{"compound": "wurtzite AlN", "space_group": "P63mc", "system": "Ni on Al's site, in its lowest form at each charge", "method": "HSE06", "remark": "not checked against measurements", "relaxation volume of the defect with charge -2, electron chemical potential at the VBM [Å3]": 5.9, "V_rel (q = -2, EF = CBM) [Å3]": -8.1, "linear strain dependence of the formation energy under in-plane biaxial tension on (001), defect charge -2, Fermi level pinned at the valence band edge [meV/%]": -326, "strain coefficient of the formation energy for uniaxial stress along [100], tension positive, charge state q = -2, EF = VBM [meV/%]": -116}
{"compound": "θ-Al2O3", "space_group": "C2/m, No. 12", "system": "Si substituting for Al neighboring a vacant O site (SiAl–VO), most stable configuration of each charge state", "method": "HSE06", "remark": "not checked against measurements", "relaxation volume of the defect with charge +1, electron chemical potential at the VBM [Å3]": -3.2, "V_rel (q = +1, EF = CBM) [Å3]": 4.0, "linear strain dependence of the formation energy under in-plane biaxial tension on (001), defect charge +1, Fermi level pinned at the valence band edge [meV/%]": 68, "strain coefficient of the formation energy for uniaxial stress along [100], tension positive, charge state q = +1, EF = VBM [meV/%]": -54}